Computed values

Rb4RuO4 (No. 12), [100]–[010] shear strain: +2.25%
functional: vdW-DF-cx
largest on-site spin moment: 1.234 Bohr magnetons

Ti2AuZn (No. 139)
functional: PET-OMat-S (machine-learned potential)
min. optical phonon freq. at Γ (imag. as negative): 117.5 cm^-1

TiCoPtGa (No. 119), under 4 GPa pressure
functional: rMS-RPBEl
D(E) averaged from about 0.2 eV below to about 0.2 eV above E_F: 0.244 states/eV per atom
average Fermi velocity: 2.833 10⁵ m/s

CsCl-type TiRu
functional: vdW-DF2
D(E) averaged from about 0.2 eV below to about 0.2 eV above E_F: 0.300 states/eV per atom
average Fermi velocity: 6.449 10⁵ m/s